Simulation summary

r2SCAN+rVV10 predicts that Ti4PtS10 (C2/m) has a ρ of 4.058 g/cc, a mean NN distance of 2.410 Å, an a of 29.27 Å, a lattice constant b of 3.448 Å, a unit-cell parameter c of 5.736 Å and a ∠(a, c) of the conventional cell of 90.57 deg.
r2SCAN+rVV10 gives Ga2Te5 (Cmc2_1) a ρ of 5.683 g/cc, a mean NN distance of 2.669 Å, an a of 4.169 Å, a lattice constant b of 16.09 Å, a unit-cell parameter c of 13.55 Å and a mean distance between the gallium site and the 4 closest atoms of 2.659 Å. Measurements on Ga2Te5 (tetragonal, I4/m) find a density of 5.85 g/cm³.
HSE06 gives Ba2SrWS6 (C2/m) a ρ of 4.609 g/cc, a mean NN distance of 2.578 Å, an a of 12.19 Å, a lattice constant b of 7.080 Å, a unit-cell parameter c of 7.398 Å and a ∠(a, c) of the conventional cell of 123.5 deg.
PBEsol predicts that CoRu5 (Amm2) has a ρ of 12.17 g/cc, a mean NN distance of 2.594 Å, an a of 4.195 Å, a lattice constant b of 2.668 Å, a unit-cell parameter c of 13.76 Å and a mean distance between the ruthenium site and the 12 closest atoms of 2.631 Å.
r2SCAN+rVV10 gives Sn2GeS6 (P-3m1) a ρ of 4.227 g/cc, a mean NN distance of 2.521 Å, an a of 3.580 Å, a unit-cell parameter c of 17.78 Å and a mean distance between the sulfur site and the 3 closest atoms of 2.521 Å.
r2SCAN gives CuPt-ordered InGaSb2 (R3m) a ρ of 5.543 g/cc, a mean NN distance of 2.705 Å, an a of 4.487 Å, a unit-cell parameter c of 22.06 Å and a shortest distance between gallium and a neighbouring atom of 2.656 Å.
PBEsol gives NaInP (P-1) a ρ of 3.956 g/cc, a mean NN distance of 2.703 Å, an a of 4.040 Å, a lattice constant b of 5.564 Å, a unit-cell parameter c of 6.886 Å and an average P-site bond length (first coordination sphere) of 2.891 Å.
r2SCAN gives CePt4In (F-43m) (biaxially strained by -2% in the (001) plane) a ρ of 15.79 g/cc, a mean NN distance of 2.786 Å, a shortest Ce nearest-neighbour distance of 3.113 Å, a longest Ce–neighbour distance in the first coordination sphere of 3.284 Å and an out-of-plane strain normal to (001) of 2.422 %.